Computed values

Q: What does SOGGA give for YPt2In (space group P21/m) (remark: doubtful)?
A: The D(E) averaged from about 0.2 eV below to about 0.2 eV above EF is 0.516 states/eV per atom.

Q: What does HSE12s give for the (010) surface of FeIr5 (space group Cm) (6.8 Å film)?
A: The D(E) averaged from about 0.2 eV below to about 0.2 eV above EF is 0.550 states/eV per atom, the degree of spin polarisation around EF is -4.00 % and the largest on-site spin moment is 3.873 μB.

Q: What does HSE06 hybrid DFT give for Sc3Pt2In (space group P4/mmm)?
A: The D(E) averaged from about 0.2 eV below to about 0.2 eV above EF is 0.410 states/eV per atom.

Q: What does HISS give for the (110) face of Heusler TaCo2Al (6.2 Å thin film)?
A: The D(E) averaged from about 0.2 eV below to about 0.2 eV above EF is 0.310 states/eV per atom, the degree of spin polarisation around EF is 50.78 % and the largest on-site spin moment is 1.689 μB.